Computed values

Formula, Symmetry, Case, Theory, Remark, "Activation energy for vacancy-mediated diffusion at equilibrium, referenced to the most stable site [eV]"
zirconium, No. 194, dissolved Fe, optB86b-vdW on r2SCAN geometries, the same calculation in r2SCAN missed its lab check on differences between solutes, 2.96